First-principles data

Li3La3Sb4 (space group I-43d) | r2SCAN+rVV10 | net magnetization: 0.00 Bohr magnetons per atom
BeIr2CeSi (space group P4/nmm, tetragonal) | GGA-PBE | net magnetization: 0.14 Bohr magnetons per atom
Tl2HfI6 (space group P4/mnc) | r2SCAN+rVV10 | net magnetization: 0.00 Bohr magnetons per atom
NbAg2RbS4 (space group C2, monoclinic) | r²SCAN | net magnetization: 0.00 Bohr magnetons per atom
BeTiAs (space group P4/nmm, tetragonal) | r2SCAN+rVV10 | net magnetization: 0.00 Bohr magnetons per atom
Cs3As (space group I4/m, tetragonal) | r2SCAN+rVV10 | net magnetization: 0.00 Bohr magnetons per atom
VMn2F6 (space group C2/m, monoclinic) | r2SCAN+U | net magnetization: 0.00 Bohr magnetons per atom
InTl4Te3 (space group I4/mcm, tetragonal) | r2SCAN+rVV10 | net magnetization: 0.00 Bohr magnetons per atom
TaFe2HgO6 (space group P-1, triclinic) | r2SCAN+U | net magnetization: 0.00 Bohr magnetons per atom
Zn3Ni4As (space group Im-3m, cubic) | r²SCAN | net magnetization: 0.00 Bohr magnetons per atom
EuCuP (space group I41md) | r²SCAN | net magnetization: 2.33 Bohr magnetons per atom
SrRh2P2 (space group I4/mmm) | GGA-PBE | net magnetization: 0.00 Bohr magnetons per atom
LaAgO2 (space group R-3m, rhombohedral) | GGA-PBE | net magnetization: 0.00 Bohr magnetons per atom
TaCu2RbSe4 (space group Ama2, orthorhombic) | GGA-PBE | net magnetization: 0.00 Bohr magnetons per atom
V2TaFeO8 (space group Imm2, orthorhombic) | r2SCAN+U (remark: the magnetic order is undecided) | net magnetization: 0.25 Bohr magnetons per atom
Pd2Rb5Cl9 (space group P2/m, monoclinic) | r2SCAN+rVV10 | net magnetization: 0.00 Bohr magnetons per atom
Fe2UP2 (space group I4/mmm, tetragonal) | r²SCAN | net magnetization: 0.22 Bohr magnetons per atom
MnLi2F6 (space group R32, rhombohedral) | r²SCAN (remark: the magnetic order is undecided) | net magnetization: 0.11 Bohr magnetons per atom
MoW (space group Fd-3m, cubic) | r²SCAN | net magnetization: 0.00 Bohr magnetons per atom
In2YNaF6 (space group Fm-3m, cubic) | GGA-PBE | net magnetization: 0.00 Bohr magnetons per atom
Ni2Al2Si (space group P2/m) | r²SCAN | net magnetization: 0.00 Bohr magnetons per atom
RbFe2N2 (space group I4/mmm) | r²SCAN | net magnetization: 0.00 Bohr magnetons per atom
RhTc3 (space group Pmm2, orthorhombic) | r²SCAN | net magnetization: 0.00 Bohr magnetons per atom
Ta3Cs2I6Cl3 (space group C2/m, monoclinic) | rev-vdW-DF2 | net magnetization: 0.00 Bohr magnetons per atom
Co2EuSi2 (space group I4/mmm, tetragonal) | r²SCAN | net magnetization: 1.38 Bohr magnetons per atom
PdRb2 (space group Fm-3m, cubic) | GGA-PBE | net magnetization: 0.00 Bohr magnetons per atom
KCoO2 (space group P4/nmm) | r2SCAN+U (remark: the magnetic order is undecided) | net magnetization: 0.00 Bohr magnetons per atom
AlKBr4 (space group Pnna, orthorhombic) | r2SCAN+rVV10 | net magnetization: 0.00 Bohr magnetons per atom
InMg2NaS4 (space group I-42m, tetragonal) | r²SCAN | net magnetization: 0.00 Bohr magnetons per atom
U3Hf9Re2 (space group P63/mmc) | r²SCAN (remark: the magnetic order is undecided) | net magnetization: 0.41 Bohr magnetons per atom
CsKSnI (space group I-42m) | r2SCAN+rVV10 | net magnetization: 0.00 Bohr magnetons per atom
NiK2P2 (space group Cmcm, orthorhombic) | r2SCAN+rVV10 | net magnetization: 0.00 Bohr magnetons per atom